First-principles data

r2SCAN ΔSCF on r2SCAN+rVV10 geometries gives a surface N atom (bonded to 2 Si, and to C of the adsorbate; 0.3 Å below the adsorbate-free surface's top heavy atom) beside reacted CHF3 (split into CHF (on N) and 2 × F (on Si)) on clean β-Si$_3$N$_4$(0001) slab (areal coverage of 0.67 per square nanometer) (remark: its lab check passed, but had no case like this; the surface is metastable, as it has a lower form; other products may be lower; less sure, as electrons probably drifted into a level that the hole pulls down) a N 1s binding energy (referenced to the vacuum level of the adsorbate-free surface, calibrated to one measured line) of 405.24 eV, a N 1s core-level shift with respect to the substrate line of 2.61 eV and a final-state contribution to the N 1s core-level shift relative to the substrate peak of 0.11 eV.